First-principles data

[r²SCAN] AlNiP (space group P-6m2), at the lattice parameters of MgNiP: density of states within about 0.2 eV of the Fermi energy = 0.419 states/eV per atom, average Fermi velocity = 7.437 10⁵ m/s, maximum spin magnetic moment on a single atom = 0.000 μ_B
[DFT-LDA] Ti2VSi3 (space group Amm2), at a pressure of 4 GPa: density of states within about 0.2 eV of the Fermi energy = 0.643 states/eV per atom
[OFR2] Mg2Pd3Sb (space group P-3m1), +2.4% biaxial strain in the (0001) plane: density of states within about 0.2 eV of the Fermi energy = 0.349 states/eV per atom, ⟨σ_∥⟩ (tension positive) = 4.793 GPa
[v2-sregTM] AuInTe4 (space group C2/m), +1.5% biaxial strain in the (001) plane: density of states within about 0.2 eV of the Fermi energy = 0.538 states/eV per atom
[r2SCAN+D3(BJ)] Al5Si (space group Cmmm): density of states within about 0.2 eV of the Fermi energy = 0.379 states/eV per atom
[MS-PBEl] ordered Sn0.5Ge2.5Pb (space group R3m): density of states within about 0.2 eV of the Fermi energy = 0.275 states/eV per atom
[GGA-PBEsol] Ta3W2Ru (space group Cmm2): density of states within about 0.2 eV of the Fermi energy = 0.802 states/eV per atom, Hill-averaged shear modulus G_H = 98.72 GPa, E_Hill = 263.2 GPa, directionally averaged bare plasma frequency = 5.492 eV, direction-averaged ρλ = 9.294 10⁻¹⁶ Ω m², Poisson's ratio (Voigt–Reuss–Hill average) = 0.333
[GGA-PBEsol] Sc4AsSb2Bi (space group P2/m): density of states within about 0.2 eV of the Fermi energy = 0.194 states/eV per atom, Hill-averaged shear modulus G_H = 39.04 GPa, E_Hill = 99.71 GPa, Poisson's ratio (Voigt–Reuss–Hill average) = 0.277, polycrystalline longitudinal sound velocity = 4.518 km s⁻¹, polycrystalline shear wave velocity = 2.509 km s⁻¹
[DFT-LDA] NbV2C2 (space group R-3m): density of states within about 0.2 eV of the Fermi energy = 0.503 states/eV per atom
[GGA-PBEsol] Al3N2Sb (space group I-4m2): density of states within about 0.2 eV of the Fermi energy = 0.336 states/eV per atom
[r2SCAN+rVV10] Ru2Al3 (space group I4/mmm), shear strain of +2.25% between the [100] and [001] directions: density of states within about 0.2 eV of the Fermi energy = 0.249 states/eV per atom
[HSE] TiAgZnCd (space group P4mm): density of states within about 0.2 eV of the Fermi energy = 0.535 states/eV per atom, average Fermi velocity = 5.076 10⁵ m/s